Calculations on monoclinic Na2S4O6·2H2O(201) (C2) with r²SCAN+rVV10 yield a surface energy per unit area of 0.32 J m⁻². Calculations on CoSn3 (Cmce) (no spin) with r²SCAN+rVV10 yield a bulk elastic modulus of 88 GPa.